Formula  Symmetry  System  Method  Remark  Highest zone-center phonon frequency [cm-1]
tetragonal Pb2La4Ca2ON  I4/mmm  lattice fixed to that of Ca2La4Sn2ON  PET-OMat-S (machine-learned potential)  without LO-TO splitting  334
tetragonal CrBa2O4  I4/mmm  lattice fixed to that of Ba2MoO4  SevenNet-l3i5 (machine-learned potential)  without LO-TO splitting  446
trigonal ordered Cd0.25Zn0.75O  P3m1  -  PBEsol  without LO-TO splitting  565
rhombohedral Cu3Li2KP2  R-3m  -  r2SCAN  without LO-TO splitting  399
rhombohedral GaLaCO  R-3m  -  SevenNet-l3i5+D3(BJ) (machine-learned potential)  without LO-TO splitting  586
tetragonal In2HgSrGe  I4mm  -  rev-vdW-DF2  without LO-TO splitting  173
orthorhombic AgInSrSe3  Cmcm  lattice fixed to that of SrYAgSe3  MACE-MPA-0 (machine-learned potential)  without LO-TO splitting  164
rhombohedral zinc silicon arsenide (ZnSiAs2)  R3m  at p = 6 GPa  PBEsol  without LO-TO splitting  455
orthorhombic ordered In0.25Ga0.75P0.5As0.5  Amm2  -  SevenNet-0 (machine-learned potential)  without LO-TO splitting  323
monoclinic Ag3Au2  C2/m  -  HSE12s  without LO-TO splitting  142
Ag4Cd2InGa  Cmmm  -  r2SCAN  without LO-TO splitting  157
tetragonal ordered MoNi2Al1.5Ga1.5  I4/mmm  -  r2SCAN  without LO-TO splitting  341
rhombohedral ordered Ga0.25Al0.75As0.25Sb0.75  R3m  -  PBEsol  without LO-TO splitting  351
Hg3Zn5S5Se3  P3m1  -2.4% biaxial strain in the (0001) plane  PET-OMAD-S (machine-learned potential)  without LO-TO splitting  329
CoSb2-type iridium pernitride  -  uniaxial [100] strain of +1.5%, laterally clamped  PBEsol  without LO-TO splitting  855
tetragonal CdFr2H4  I4/mmm  lattice fixed to that of Fr2MgH4  SOGGA  without LO-TO splitting  1072
rhombohedral ordered Cd0.6Mg0.4S0.2Se0.8  R3m  -  r2SCAN  without LO-TO splitting  314
trigonal Ir6CoFe2  P-31m  +3% (0001) biaxial strain  PBEsol  without LO-TO splitting  285
tetragonal ordered In0.2Ga0.4Al0.4As  I-4m2  uniaxial [110] strain of -1.5%  PBEsol  without LO-TO splitting  377
L12 NbRu3  Pm-3m  +2% uniaxial strain along [001]  LDA  without LO-TO splitting  213
trigonal ordered In0.375Ga0.625Se0.625S0.375  P3m1  -0.75% (0001) biaxial strain  HSE06+D3(BJ)  without LO-TO splitting  336
Ta3Tl  P4/mmm  at 1.5 GPa  PBEsol  without LO-TO splitting  185
tetragonal Lu2SrS2H4  I4/mmm  -  SevenNet-0 (machine-learned potential)  without LO-TO splitting  1174
rhombohedral ordered Cd0.75Zn0.25S  R3m  -  PBEsol  without LO-TO splitting  324
hexagonal CuKS  P-6m2  -  SG4  without LO-TO splitting  264
phi-In2Ag  I4/mcm  -4.5% (110) biaxial strain  HSE06  without LO-TO splitting  221
orthorhombic HgCd2SeTe2  Imm2  -  r2SCAN  without LO-TO splitting  165
tetragonal InMg2Rh3  P4/mmm  -  PET-OMat-S (machine-learned potential)  without LO-TO splitting  309
cubic IrW3  Pm-3n  -  optB88-vdW  without LO-TO splitting  230
hexagonal VYN2  P63/mmc  lattice fixed to that of YNbN2  r2SCAN  without LO-TO splitting  618
La2AuAg3  Pmm2  at 2 GPa  PBEsol  without LO-TO splitting  169
rhombohedral ordered Hg0.25Zn0.75S0.75Te0.25  R3m  uniaxial [1-100] strain of -1.6%  PBEsol  doubtful: the cells may differ in a second way, such as a distortion that only some of them made, so their differences needn't come from the stated change; without LO-TO splitting  323